Calculations on the reaction RhCl(PF3)2* → RhCl(PF3)* + PF3* on Rh(211) precovered with 4.5 Si per nm² (1.78 nm² cell) with harmonic transition-state theory on rev-vdW-DF2 (remark: this method missed its lab check on clean surfaces' barriers; a bond is so stretched that an adsorbate may be little more than its pieces; it may split as it lands; no saddle, as the path falls straight to the products; may be too fast, as any rise to the separated fragments isn't counted; further bonds break past the saddle) yield a log10 of the forward rate constant in s⁻¹ (200 °C) of 12.5, a log10 of the forward rate constant in s⁻¹ (300 °C) of 12.5 and a log10 of the forward rate constant in s⁻¹ (400 °C) of 12.5.
Calculations on the reaction MoCp(CO)2(NO)* → MoCp(CO)(NO)* + CO* on Mo(321) precovered with 10.8 H per nm² (1.67 nm² surface supercell) with harmonic transition-state theory on RPBE//rev-vdW-DF2 (remark: an adsorbed state may be short-lived; may be too fast, as any rise to the separated fragments isn't counted) yield a log10 of the forward rate constant in s⁻¹ (200 °C) of 8.6, a log10 of the forward rate constant in s⁻¹ (300 °C) of 9.4 and a log10 of the forward rate constant in s⁻¹ (400 °C) of 9.9.